Computed values

With HSE06 with spin–orbit coupling, we obtain for holes in RbLuS2 (R-3m) a thermoelectric power at 600 K and a carrier density of 1e+18 cm⁻³ of 607 μV/K, a thermoelectric power at 600 K and a carrier density of 1e+19 cm⁻³ of 411 μV/K, a thermoelectric power at 600 K and a carrier density of 1e+20 cm⁻³ of 228 μV/K and a thermoelectric power at 600 K and a carrier density of 1e+21 cm⁻³ of 87 μV/K.